Formula, Symmetry, Case, observed, Theory, Remark, ΔE_f [eV atom⁻¹]
InGaMgO4, R3m, -, -, DFT-PBE, -, -2.01
YAlO3, Pnma, -, "formation enthalpy = -1813.4 kJ/mol (perovskite, 298 K)", DFT-PBE, -, -3.30
ordered Mg0.125Zn0.875S0.75Se0.25, P3m1, -, -, DFT-r2SCAN, -, -1.02
HfCrN2, P-6m2, -, -, DFT-r2SCAN, doubtful: it includes the strain energy of another functional's geometry, -0.88
WNbV2O8, Cmmm, -, -, DFT (LDA), -, -2.71
TaNbSe5, Pm, -, -, SevenNet-0 (machine-learned potential), -, -0.47
AlTaO4, P-4m2, -, -, DFT-PBEsol, -, -2.84
ordered Sn1.5Ge0.5Pb, Imm2, -, -, RPBE, -, 0.12
InSb3Se2Te4, Pm, -, -, PBE+D3(BJ), -, -0.21
Hf3V2Ga6, Pmmn, -, -, DFT-PBE, -, -0.41
MnFePt6, P4/mmm, -, -, DFT-PBE, -, -0.28
NaBiHf2O6, P4mm, -, -, DFT-r2SCAN, -, -2.91
ordered SnSe0.25S0.75, Pm-3m, -, -, PET-OMat-S (machine-learned potential), -, -0.42
TaWAl6, P4/mmm, -, -, DFT-PBE, doubtful: it includes the strain energy of another functional's geometry, -0.21
CuPt-ordered In0.5Ga0.5P, R3m, -, -, MACE-MPA-0 (machine-learned potential), -, -0.30
HfNbP2, P-3m1, P-3m1 order with 25% unlike pairs, -, PET-MAD-S 1.6 (machine-learned potential), -, -1.16
Ba2GaVO6, Pmm2, -, -, DFT-PBE, -, -2.46
HfMo3N4, P4/mmm, -, -, rSCAN, doubtful: it includes the strain energy of another functional's geometry, -0.64
FeB-type TiSi, Pnma, -, formation enthalpy = -164.6 kJ/mol (298 K), MACE-MPA-0 (machine-learned potential), -, -0.77
In2AlP2Sb, P3m1, -, -, r2SCAN+D3(BJ), doubtful: it includes the strain energy of another functional's geometry, -0.27
Ti3SnS8, -, nanosheet, -, DFT-PBE, -, -1.02
Pb2AlNbO6, Pmm2, -, -, DFT-PBEsol, -, -2.25
ordered AlTe0.25Se0.25S0.5, Pm, -, -, rSCAN, doubtful: it includes the strain energy of another functional's geometry, -0.77
SbTaBi2I2, P-6m2, -, -, DFT (LDA), doubtful: it includes the strain energy of another functional's geometry, 0.09